Calculated properties

With OFR2, we obtain for Ti2GaSb3 in P-4m2 (on the lattice of Zr2GaSb3) a N(E) within ~0.2 eV of E_F of 0.510 states/eV per atom. Calculations on C1 O3 Rb1 in No. 167 (-2.4% biaxial strain in the (11-20) plane) with OFR2 (remark: doubtful: the average over energy may be far from the value at the Fermi level itself, and can even change the other way) yield a N(E) within ~0.2 eV of E_F of 1.101 states/eV per atom. Calculations on MgYAu2 in Fm-3m with HSE yield a N(E) within ~0.2 eV of E_F of 0.461 states/eV per atom and an average Fermi velocity of 8.852 10⁵ m/s. With LDA, we obtain for Bi1 Sb1 Ti2 Zr2 in No. 107 a N(E) within ~0.2 eV of E_F of 0.628 states/eV per atom. Calculations on Y2ZnAl in P4/mmm with GGA-PBEsol yield a N(E) within ~0.2 eV of E_F of 0.604 states/eV per atom, an average Fermi velocity of 3.355 10⁵ m/s, a modulus of rigidity (Hill average) of 41.14 GPa, a Hill-averaged Young's modulus of 102.7 GPa, a c11 of 97.43 GPa and a c12 of 49.22 GPa. With r²SCAN, we obtain for Al3 Ni2 Pt1 in No. 123 a N(E) within ~0.2 eV of E_F of 0.368 states/eV per atom, an intraband plasma frequency ω_p (isotropic average) of 6.769 eV, a ħω_p,ab of 7.029 eV, a bare c-axis plasma frequency ω_p,c of 6.214 eV, a direction-averaged resistivity scaling figure of merit (ρ_0λ) of 8.480 10⁻¹⁶ Ω m² and a basal-plane ρλ of 7.863 10⁻¹⁶ Ω m². With GGA-PBEsol, we obtain for C49 ZrSi2 (+1.5% uniaxial strain along [100]) a N(E) within ~0.2 eV of E_F of 0.244 states/eV per atom, a strain energy per atom of 2.292 meV atom⁻¹ and an axial stress under uniaxial loading (tensile positive) of 2.981 GPa. Calculations on Nb1 Sb2 Si2 Zr1 in No. 99 with HSE yield a N(E) within ~0.2 eV of E_F of 0.226 states/eV per atom, a modulus of rigidity (Hill average) of 103.2 GPa, a Hill-averaged Young's modulus of 245.9 GPa, a c11 of 233.7 GPa, a c12 of 74.38 GPa and a c13 of 78.88 GPa.